We ran DFT (PBEsol) on Al2In2N3Sb (#6) and found that its incompressibility is 102 GPa. When ZrMgO3 (#161) is calculated with DFT (PBEsol), the incompressibility is 158 GPa. We ran PET-OMAD-S (machine-learned potential) on Ca2HgNBi (#123) and found that its incompressibility is 61 GPa. In the lab, AgGaSe2 (chalcopyrite, I-42d) shows a bulk modulus of 59.8 GPa. We ran r2SCAN meta-GGA on AgGaSe2 (P42/m) and found that its incompressibility is 9 GPa. When Ga4C2SSe (#82) is calculated with DFT (PBEsol), the incompressibility is 108 GPa. We ran SevenNet-l3i5 (machine-learned potential) on Cu4TaMg (#216) and found that its incompressibility is 133 GPa. We ran PET-OMat-S (machine-learned potential) on NiPtMo2 (#139) and found that its incompressibility is 244 GPa. We ran PET-OMAD-S (machine-learned potential) on YSc2In2N5 (C2/m) and found that its incompressibility is 179 GPa. When TlCs4Br5 (#79) is calculated with DFT (PBEsol), the incompressibility is 13 GPa. When GaNi2Pd (#123) is calculated with PET-OMat-S (machine-learned potential), the incompressibility is 169 GPa. When AlNbO4 (I-4m2) is calculated with DFT (PBEsol), the incompressibility is 185 GPa. When LaYGaAl (F-43m) is calculated with DFT (PBEsol), the incompressibility is 63 GPa.